First-principles data

| Crystal | Symmetry | System | Functional | Remark | Result |
|---|---|---|---|---|---|
| gaseous Mo(NtBu)2 | - | name: bis(tert-butylimido)molybdenum | r2SCAN-D4//ωB97X-D3(BJ) | the singlet is spin-contaminated, so the true gap may differ much; a ground state's spin is unsure | singlet–triplet splitting ΔE_ST (singlet minus triplet, no ZPE) 0.06 eV |
| one Ta dopant at a first-layer Nb lattice site of the Nb(110) slab | - | - | r2SCAN+rVV10 on rescaled rev-vdW-DF2 geometries | the same calculation in rev-vdW-DF2 missed its lab check on pure metals | ΔE_sub (Ta from Ta(s), Nb to Nb(s)) 0.19 eV; energy change on moving the impurity to this site from an equivalent site 4.6 Å below the surface 0.21 eV |
| amorphous MoO3 with 4.1 OH per nm² (a model of molybdenum's native oxide) | - | reaction O-H* + Hf(NMe2)4 → O-Hf(NMe2)3* + HNMe2 (Hf(NMe2)4 = tetrakis(dimethylamido)hafnium) at a full inhibitor layer of ethanol (bound by EtOH + OH* → C2H5O* + H2O; 3.4 per nm²), less one molecule per cell,, 1.46 nm² cell, gas at 10 Pa | transition-state theory on rev-vdW-DF2//r2SCAN+rVV10 | not checked against measurements; a structure isn't fully relaxed; from a constrained structure, not a true saddle; may be too low, as electrons probably enter the slab's coarsely sampled conduction band; one patch of a glass that a learned potential made; the true top may be higher; with estimated vibrations | log10 of the rate constant of the reverse reaction in s⁻¹ at 250 °C 4.7; log10 γ (γ = reaction probability per collision) at 250 °C 0.0 |
| Ti-for-Si substitution at the (101) twin boundary of C54-TiSi2 | - | areal solute density 2.49 atoms/nm², lattice parameters ordered a < b < c | r2SCAN + Landauer transport | this method missed its lab check on pure metals' clean boundaries; may not be converged | increase in resistance-area product over the clean boundary 1.34 fΩ m²; specific resistance 2.32 fΩ m²; average reflection probability R 59.9 %; conductance per area from the Landauer formula 0.2582 ×10¹⁵ S/m² |
| amorphous In-Ga-Zn oxide (In:Ga:Zn = 5:1:6) | - | O atom (bonded to 1 In and 2 Zn at 1.92 to 2.09 Å), defect-free, quenched sample 1 | r²SCAN | such values missed their lab check; a learned potential made the glass | C_Q(¹⁷O) 3.98 MHz; electric-field-gradient (EFG) asymmetry η 0.62 |
| the gas-phase protolysis Al(CH3)3 + CH3CH(CH3)OH → Al(CH3CH(CH3)O)(CH3)2 + CH4 | - | - | transition-state theory with Eckart tunneling on r2SCAN-D4//ωB97X-D3(BJ) | the same calculation in ωB97M-V missed its lab check on rates; overstated, as the saddle lies below the reactants | log₁₀ of the second-order rate constant (cm³ molecule⁻¹ s⁻¹) in the infinite-pressure limit at 100 °C -10.0; log₁₀ of the second-order rate constant (cm³ molecule⁻¹ s⁻¹) in the infinite-pressure limit at 200 °C -11.0; log₁₀ of the second-order rate constant (cm³ molecule⁻¹ s⁻¹) in the infinite-pressure limit at 300 °C -11.6; log₁₀ of the second-order rate constant (cm³ molecule⁻¹ s⁻¹) in the infinite-pressure limit at 400 °C -12.1 |
| gas-phase reaction TiCp2Cl2 + NH3 → TiCp2Cl(NH2) + HCl | - | - | ωB97M(2)//PBE0-D3(BJ) | not checked against measurements | ΔrH(298 K) 85.4 kJ mol⁻¹ |
| gas-phase reaction Hf(OMe)4(NH2Me) → Hf(OMe)4 + MeNH2 | - | - | PBE0-D3(BJ) | - | Hf-N bond length to the leaving ligand in the reactant 2.409 Å; total Wiberg-Mayer bond order to the dissociating ligand 0.30; relaxed force constant of the breaking bond 85 N/m; Q_Bader(L), L = leaving ligand, reactant geometry 0.07 e; electronic bond dissociation energy without fragment relaxation 114 kJ mol⁻¹ |
| copper | Fm-3m, cubic | - | r²SCAN | not checked against measurements | bulk ballistic conductance per unit area along [1-10] at 300 K 1.17 ×10¹⁵ S/m² |
| gas-phase ligand-exchange reaction Ni(CH2CHCH2)2 + Si2H6 → NiH(CH2CHCH2) + CH2CHCH2SiH2SiH3 | - | - | ωB97X-D3(BJ) | - | Δ‡S at 298 K and 1 bar (singlet PES, referenced to separated reactants) -165.6 J/(mol K); change in zero-point energy on going from the free reactants to the singlet transition state 7.8 kJ mol⁻¹ |
| MoSi2 | I4/mmm | free-standing 1.81 nm thick (110) film, 8 atomic layers, with 5.6 H atoms/nm² adsorbed in an ordered layer on the top face | r²SCAN | - | perpendicular offset Δz of H above the highest-lying atom of the film 1.69 Å; shortest H–Mo adsorbate–substrate distance 1.74 Å |
| free pair of neutral arsenic and rhodium atoms | - | lowest unrestricted SCF solution located | scalar-relativistic r2SCAN | - | spin-squared expectation value ⟨S²⟩ at 0.7 Å 2.01; spin-squared expectation value ⟨S²⟩ at 0.8 Å 2.01; spin-squared expectation value ⟨S²⟩ at 0.9 Å 2.01; spin-squared expectation value ⟨S²⟩ at 1 Å 2.10; spin-squared expectation value ⟨S²⟩ at 1.1 Å 2.01; spin-squared expectation value ⟨S²⟩ at 1.2 Å 2.01 |
| diamond cubic Si | Fd-3m | B on Si's site next to Pt on Si's site, charge 0, spin 1/2, about C3v symmetry, nucleus: Si with 1 B at 2.07 Å and 3 Si at 2.38 to 2.40 Å, 2.07 Å from the atom with the most spin, mean of 3 alike | HSE | rough, as it's sensitive to the k-mesh; the isotropic part lacks core polarization | Si-29 contact hyperfine constant 14.6 MHz; b(²⁹Si) (A∥ = a + 2b) 0.64 MHz |
| bare InP(110) surface | - | surface In atom (bonded to 3 P, and to Cl of the adsorbate; 0.3 Å below the adsorbate-free surface's top heavy atom) beside the adsorbed product of the step HfCl4 → HfCl3* + Cl*, surface concentration Γ = 0.68 nm⁻² | HSE06 ΔSCF on r2SCAN+rVV10 geometries | its lab check passed, but had no case like this; its calibration, in a metal, may not carry over; the product may have lower forms | E_B(In 3d5/2) (adsorbate-free surface E_vac = 0, calibrated to one experimental line) 449.26 eV |
| amorphous TiO2 surface bearing 4.1 OH groups per nm² | - | reaction Ru(tmm)(CO)3 → Ru(tmm)(CO)2* + CO (Ru(tmm)(CO)3 = tricarbonyl(trimethylenemethane)ruthenium) at a full inhibitor layer of acetic acid (bound by AcOH + OH* → C2H3O2* + H2O; 4.1 per nm²), surface cell area 1.46 nm² | r2SCAN+rVV10 | an unconfirmed saddle; one patch of a glass that a learned potential made | d(Ru–O) of the reacting pair at the TS 2.74 Å; d(Ru–C) of the reacting pair at the TS 2.84 Å |
| amorphous InGaZnO4 (cooled at 3 K/ps) | - | In atom (bonded to 6 O; 3.96 Å from the defect) at interstitial H (charge -1; as H on metal; nearest metals Ga at 1.6 Å, Zn at 1.8 Å, Zn at 2.5 Å, Ga at 2.6 Å and Zn at 2.7 Å) | LAK on r2SCAN geometries | such values missed their lab check, which had only other elements; a learned potential made the glass; usually not the lowest form at this charge | nuclear quadrupole interaction constant C_Q(¹¹⁵In) -440 MHz |